Computed values

## reaction SiH3CH3* → CH3* + SiH3* on Si-terminated IrSi(011) (axes b < a < c) precovered with 4.4 PF3 per nm², 1.57 nm² cell
harmonic transition-state theory on optB88-vdW//rev-vdW-DF2 results
remark: the same calculation in rev-vdW-DF2 missed its lab check on clean surfaces' barriers
decadic logarithm of the forward rate coefficient in s⁻¹ at 200 °C: -10.3
decadic logarithm of the forward rate coefficient in s⁻¹ at 300 °C: -6.7
decadic logarithm of the forward rate coefficient in s⁻¹ at 400 °C: -4.2
decadic logarithm of the reactive sticking coefficient at 300 °C in the absence of blocking by the layer: -18.6

## Al2Au (Fm-3m), unsupported Ø 0.48 nm nanowire with [100] axial orientation, made, 6 atoms per repeat, as Al4Au2
PBEsol on rescaled r2SCAN geometries results
DOS at E_F: 0.601 states/(eV atom)

## 4H-CSi, Pd on the Si site, 4H polytype, hexagonal (h) Si site, charge -1, 3 unpaired electrons
PBEsol (partly with r2SCAN force constants) + T-matrix results
remark: not checked against measurements; the defect's scattering is probably a little low; a charged defect's resonance can depend on the cell's size; leaves out scattering by the defect's spin or reorientation; from a small supercell, whose images affect the defect strongly
lowest phonon scattering resonance frequency (sharp or broad) from phase-shift analysis: 3.7 THz

## zinc-blende GaSb (F-43m), Sb on Ga's site, in its lowest form at each charge
DD-r2SCAN results
remark: not checked against measurements
trace of the relaxation volume tensor for q = +1, E_F at the VBM: 22.0 Å³
relaxation volume (charge state +1, electron reservoir at the CBM): 45.2 Å³
rate of change of the formation energy with equibiaxial tensile strain in (001), charge +1, Fermi level at the top of the valence band: -87 meV/%
strain coefficient of the formation energy for uniaxial stress along [110], tension positive, charge state q = +1, E_F = VBM: -42 meV/%

## atomic H adsorbate on the Si termination of Mo3Si(110) after preadsorption of CH3 to a surface density of 7.4 per nm², 1.35 nm² cell
rev-vdW-DF2 results
remark: the layer rearranges into a lower form than its reference
shortest adsorbate-to-substrate H–Mo bond distance: 1.93 Å

## otherwise bare GaN(10-10), reaction In(CH3)2* + H* → InCH3* + CH4(g) (elimination from an adsorbed fragment; the group's CH3 leaves with the other site's H) at two bonded surface atoms (Ga-H and N-In(CH3)2), 1.32 nm² cell
r2SCAN+rVV10 results
remark: the surface rearranged as it relaxed
transition-state Bader charge of the reacting Ga atom: 0.85 e
transition-state Bader charge of the reacting H atom: 0.05 e
transition-state Bader charge of the reacting In atom: 1.45 e
transition-state Bader charge of the reacting C atom: -0.35 e

## Al3Ru2 (I4/mmm), vacancy-mediated Re diffusion, on Al's site, paired with a vacancy of Al
RPBE on r2SCAN geometries results
remark: not checked against measurements; activation energies built on it missed their lab check
in-plane migration barrier, (001) plane: 1.07 eV
upper-bound activation energy for migration in three dimensions: 3.60 eV
maximum saddle-point energy of the dopant-moving jumps, with the lowest dopant–vacancy pair as zero: 1.07 eV

## rock-salt MgO, pair made of B on the Mg site and Ga on the Mg site, charge +2, Cs symmetry, atom: the defect's B, with 3 O and 3 Mg as neighbours
DFT-r2SCAN results
largest principal self-force constant with all other atoms frozen: 41.3 eV/Å²
second-largest eigenvalue of the single-atom Hessian (all other atoms frozen): 40.8 eV/Å²
on-site force constant along the softest direction (all other atoms fixed): 17.2 eV/Å²

## amorphous InGaZnO_x (In/Ga/Zn molar ratio 2/3/1), O atom (bonded to 1 In, 1 Ga and 2 Zn; 3.47 Å from the defect) at an O vacancy (charge +2; the missing O was bonded to 1 In, 2 Ga and 1 Zn; nearest metals Zn at 2.2 Å, Ga at 2.3 Å, Ga at 2.3 Å, In at 2.5 Å and Ga at 3.3 Å)
DFT-r2SCAN results
remark: not checked against measurements; a learned potential made the glass; includes a lasting rearrangement of the glass; without the cell's charged background, about 0.2 eV higher per unit of positive charge; with the core hole its sign may differ
O 1s XPS binding energy shift (initial-state approximation) referenced to the mean of all O sites in the defect-free film: 0.18 eV
initial-state O 1s core-level binding energy shift relative to the same atom in the defect-free structure: 0.32 eV

## (2×1) Si(001) with H termination everywhere else, band of the bend of GeH bonded to three Si (2 modes per cell) at the reacting site after the step H2O(g) → OH* + H* (at the two atoms of one dimer (bare Si and bare Ge)), 2.4 nm² cell
rev-vdW-DF2 results
remark: not checked against measurements; the product may have lower forms
I_IR per cell (E ⊥ surface): 0.6 km/mol

## AlCTi2 (P63/mmc), V_Al–Cl complex, Cl next to 6 Ti and 6 Al, including the vacancy's formation, Cl taken from Cl2 gas, removed Al referred to the pure element
DFT-r2SCAN results
remark: not checked against measurements
solution energy without ZPE correction: 0.12 eV
ZPE-corrected solution energy: 0.14 eV

## amorphous In-Ga mixed oxide with a molar In-to-Ga ratio of 3:1, O atom (bonded to 3 In and 1 Ga; 2.69 Å from the defect) at interstitial H (charge -1; as a hydroxyl; nearest metals In at 2.5 Å, Ga at 2.7 Å, In at 2.8 Å, In at 2.8 Å and In at 3.1 Å)
LAK on r2SCAN geometries results
remark: such values missed their lab check; a learned potential made the glass; metals trap two of the electrons, and in HSE06 such forms are almost never as stable as charge +1
C_Q(¹⁷O): 2.61 MHz